Computed values

V_Ga near the Al2O3/In0.5Ga0.5As(001) interface with As termination, at 8.3 Å into In0.5Ga0.5As off interface 1, the As-terminated In0.5Ga0.5As (001) upper face bordering Al2O3, with bonds to 4 As by HSE06 (remark: one site in one model; a metastable level; not converged with the cell's size; this method missed its lab check) => vertical transition level relative to the valence band maximum of In0.5Ga0.5As, q = -2 → -3 0.81 eV, structural relaxation energy after vertical charging, q = -2 to q = -3 0.29 eV, vertical transition level relative to the valence band maximum of In0.5Ga0.5As, q = -3 → -2 0.37 eV, structural relaxation energy after vertical charging, q = -3 to q = -2 0.14 eV, offset ΔQ of the potential energy minima in the configuration coordinate diagram, -2/-3 4.4 amu^½ Å
near-interface P_In in the pseudomorphic In0.5Ga0.5As/InP(001) heterostructure, at a depth of 1.0 Å in the InP from interface 1, with 2 As + 2 P as nearest neighbors by HSE06 (remark: one site in one model; one charge is only metastable; this method missed its lab check) => vertical transition level relative to the valence band maximum of In0.5Ga0.5As, q = +1 → 0 0.78 eV, structural relaxation energy after vertical charging, q = +1 to q = 0 0.20 eV, vertical transition level relative to the valence band maximum of In0.5Ga0.5As, q = 0 → +1 0.32 eV, structural relaxation energy after vertical charging, q = 0 to q = +1 0.26 eV, offset ΔQ of the potential energy minima in the configuration coordinate diagram, +1/0 5.3 amu^½ Å